Calculated properties

compound & symmetry & case & theory & remark & result \\
\hline
TiAl & P4/mmm & interstitial H, most stable site, H next to 2 Al and 4 Ti, H taken from H2 gas & PBEsol on rescaled r2SCAN geometries & not checked against measurements; run without spin, though r2SCAN would give the crystal moments & solution energy (without zero-point energy) -0.26 eV; solution energy (with zero-point energy from r2SCAN) -0.23 eV \\
Ti2N & P42/mnm & Si on N's site & r2SCAN meta-GGA & not checked against measurements & solution energy (against bulk Si and N2) 5.51 eV \\
single interstitial Ru atom in a-La2Si2O7 & - & in charge state +3, EF = (E_VBM + E_CBM)/2, averaged over the most favourable site per cell & r2SCAN+rVV10 on r2SCAN geometries & not checked against measurements; a learned potential made the glass; the glass settled further in some cells & solution energy (against bulk Ru) 3.39 eV; solution energy (against a free Ru atom) -3.28 eV \\
single interstitial Ir atom in a-Ta39Al14N47 & - & geometry-optimized from the largest cavities, site average & PBEsol on r2SCAN geometries & not checked against measurements; a learned potential made the glass; the glass settled further at some sites & solution energy (against bulk Ir) 0.64 eV \\